* Hg₂Zn₃S₃Se₂ (space group R3m, no. 160): PET-MAD-S 1.6 (machine-learned potential) (remark: without LO-TO splitting) top optical phonon 330 cm⁻¹
* Sn₂GeSiO₈ (space group Cmm2, no. 35): DFT-r2SCAN (remark: without LO-TO splitting) top optical phonon 843 cm⁻¹